DFT results

[rev-vdW-DF2] atomic hydrogen incorporated interstitially just below the (100)-oriented W surface, H: 1.2 at./nm², strongest-binding site 2.15–4.3 Å deep: height of H relative to the top atomic plane of the clean surface = -3.79 Å, nearest-neighbor H–W distance = 1.84 Å, AIM atomic charge q_H = -0.51 e
[rev-vdW-DF2] subsurface interstitial H in stepped Rh(211), H: 1.4 at./nm², strongest-binding site 2.15–4.3 Å deep: height of H relative to the top atomic plane of the clean surface = -3.77 Å, nearest-neighbor H–Rh distance = 1.93 Å, AIM atomic charge q_H = -0.06 e
[rev-vdW-DF2] transition state for hydrogen diffusion into stepped iridium(211), 11 H adatoms per cell (15.1 per nm²), the least tightly bound one between its lowest-energy adsorbed and absorbed (up to 2.15 Å deep) states, the rest staying on the surface: height of H relative to the top atomic plane of the clean surface = -1.42 Å, nearest-neighbor H–Ir distance = 1.72 Å, minimum separation between this H and the remaining H adatoms = 2.58 Å, AIM atomic charge q_H = -0.10 e
[rev-vdW-DF2] atomic hydrogen incorporated interstitially just below the (100)-oriented Mo surface, adsorbate density 10.1 H nm⁻² (8/cell), lowest-energy subsurface position of the weakest-bound atom for depths down to 2.15 Å, remaining adsorbates on the surface: height of H relative to the top atomic plane of the clean surface = -1.20 Å, nearest-neighbor H–Mo distance = 1.83 Å, minimum separation between this H and the remaining H adatoms = 2.37 Å, AIM atomic charge q_H = -0.49 e
[rev-vdW-DF2] TS for inward diffusion of H at Pd(111), H overlayer of 15.1 nm⁻² (9/cell), least-bound adatom between its lowest-energy sites at depth ≤ 2.15 Å and at 2.15–4.3 Å, the rest remaining on the surface: height of H relative to the top atomic plane of the clean surface = -2.16 Å, nearest-neighbor H–Pd distance = 1.69 Å, minimum separation between this H and the remaining H adatoms = 3.11 Å, AIM atomic charge q_H = -0.02 e